We ran RPBE//rev-vdW-DF2 on CH3(ads) on Al3Ta(110) with Al termination and a precoverage of 17.2 Al/nm² (simulation cell of 1.4 nm² in the surface plane) (remark: the same calculation in rev-vdW-DF2 missed its lab check on clean surfaces; the surface itself rearranges) and found that its chemisorption or physisorption energy (negative if bound) is -1.52 eV and its adsorption energy penalty vs. the clean surface (positive = weaker binding) is 0.28 eV.

We ran r2SCAN on interstitial H near the interface of SiO2 on Si0.75Ge0.25(110) strained to Si (0.2 Å into the Si0.75Ge0.25 from interface 1, bonded to 1 Si at charge +1, bonded to 1 Si at charge -1) (remark: one site in one model; its rebonding leaves an atom further out short of a bond; its depth differs with its charge; the same calculation in HSE06 missed its lab check) and found that its +1/-1 trap level above the Si0.75Ge0.25 valence band edge is 0.41 eV.

We ran r2SCAN+rVV10 on the etch step (*O)3SiF + HF(g) + HF(g) → (*O)2SiF2 + *OH + HF(g) (HF breaking the Si-O back bond, with a second HF as the proton's relay) on α-cristobalite SiO2(101) with 4.9 NH2 per nm² (periodic slab with a lateral area of 1.63 nm²) (remark: the surface is metastable, as it has a lower form) and found that its length of the newly formed Si–F bond in the product is 1.58 Å and its length of the newly formed O–H bond in the product is 0.97 Å.

We ran harmonic transition-state theory on RPBE//rev-vdW-DF2 on NH3* + F* → NH2* + HF* on Al-terminated D0₂₃-ZrAl3(110) (remark: a lower minimum lies just before the saddle) and found that its log10(kf/s⁻¹) at 200 °C, per site at unit coverages is -3.4, its log10(kf/s⁻¹) at 300 °C, per site at unit coverages is -0.6 and its log10(kf/s⁻¹) at 400 °C, per site at unit coverages is 1.3.